With MS2, we obtain for NbB2 (P6/mmm) (at a pressure of 16 GPa) an atomic volume of 8.8 Å³ per atom.